{"formula": "melt-quenched amorphous InGaZnO₄ (quench rate 3 K/ps)", "case": "O atom (bonded to 2 Ga and 1 Zn; 2.79 Å from the defect) at an O vacancy holding two H (charge 0; as two H on metals; the missing O was bonded to 1 In, 1 Ga and 2 Zn; nearest metals Ga at 1.9 Å, Zn at 2.2 Å, In at 2.4 Å, Zn at 2.5 Å and Ga at 3.5 Å)", "xc": "DFT (r2SCAN)", "remark": "such values missed their lab check; a learned potential made the glass", "quadrupole coupling C_Q of ¹⁷O [MHz]": 4.68, "field-gradient asymmetry η": 0.38}